First-principles data

PET-MAD-S 1.6 (machine-learned potential) run on B2 TaW finished: ΔH_f = -0.1 eV/atom
DFT (r2SCAN) run on MoV3Se8 in C2/m, monoclinic finished: ⟨d⟩ from the Se site to its 3 NNs = 2.520 Å
DFT-PBE run on IrAgCuAl9 in P4mm, +2.25% biaxial strain in the (001) plane, other dimensions held (remark: doubtful) finished: strain energy per atom = 10.93 meV atom⁻¹
DFT-PBE run on TlInZr2O6 in Amm2, orthorhombic finished: atomic volume = 21 Å3/atom
DFT-PBEsol run on ZrHf3Si4 in Pmmm finished: ΔH_f = -0.6 eV/atom
DFT-PBEsol run on Mg3CdZn2O6 in Cm, monoclinic finished: ΔH_f = -2.0 eV/atom
vdW-DF-C09 run on Cd4S3Te in P3m1, trigonal, biaxially strained by -1.2% in the (0001) plane finished: strain energy per atom = 2.059 meV atom⁻¹, mean biaxial stress (tension positive) = -1.033 GPa
revPBE run on beta-MnO2 in P42/mnm, +1% uniaxial strain along [001] finished: net spin moment = 0.0 μB per atom
hybrid DFT (HSE06) run on PbSnSTe in Amm2 finished: computed band-gap energy = 0.8 eV
DFT-PBE run on AlBN2 in Cm, monoclinic, biaxially strained by -1% in the (001) plane finished: strain energy per atom = 3.085 meV atom⁻¹, mean biaxial stress (tension positive) = -5.471 GPa
r2SCAN+SOC run on PbGe3 in P3m1, on the lattice of SnGe3 finished: DOS within ~0.2 eV of E_F = 0.127 states/eV per atom
DFT (r2SCAN) run on TaNbO4 in P21/c, monoclinic finished: ΔH_f = -2.8 eV/atom